| crystal | symmetry | system | method | remark | result |
|---|---|---|---|---|---|
| Bi2O2Te | I4/mmm | on the lattice of Bi2O2Se | CHGNet 0.3.0 (machine-learned potential) | - | softest optical mode frequency at q = 0 (negative if unstable) 24.38 1/cm |
| CrMo7N8 | P3m1 | - | DFT-PBE | - | average DOS within approximately ±0.4 eV of the Fermi level 0.443 states/eV per atom |
| tetragonal Ba1 Ca1 O6 Ti2 | #123 | ε_[001] = -1%, uniaxial | rigid-ion Morse (force field) | - | cell volume per atom 12.1 Å³/atom |
| rhombohedral ordered InP0.875As0.125 | #146 | - | MACE-MPA-0 (machine-learned potential) | without LO-TO splitting | highest-frequency Γ mode without LO–TO splitting 294 1/cm |
| hexagonal Mn3 P2 Pt3 Sb1 | #174 | constrained to the Mn3Ni3SbP2 lattice | DFT-PBE | - | total magnetic moment per atom 0.77 μB per atom |
| Cs3NbO8 | I-42m | on the lattice of Rb3NbO8 | DFT-PBE | doubtful | reciprocal of the direction-averaged inverse hole effective mass 3.323 mₑ |
| ScGaAl2N4 | Pm | +1.5% uniaxial strain along [010] | PET-MAD-S 1.6 (machine-learned potential) | - | ΔE vs. the undeformed cell 2.030 meV atom⁻¹; uniaxial stress (tension positive) 3.722 GPa |
| PtIrGeSi | P4mm | - | DFT-PBEsol | - | ΔEf -0.45 eV/atom |
| Ga1 In1 S1 Se1 | - | two-dimensional structure, biaxially strained in plane by +0.5% | DFT-r2SCAN | - | conduction-band effective mass 0.22 mₑ |
| beta-BaCu2S2 | - | ε_[100] = -2%, uniaxial | DFT-PBEsol | without LO-TO splitting | highest-frequency Γ mode without LO–TO splitting 303 1/cm |
| rhombohedral Ag1 Co2 Cu2 | #160 | - | EAM (force field) | - | bulk modulus B0 132 GPa |
| tetragonal Cd1 Fe1 Te2 | #115 | (001)-plane biaxial strain: +1% | DFT-PBE | - | computed bandgap energy 0.00 eV |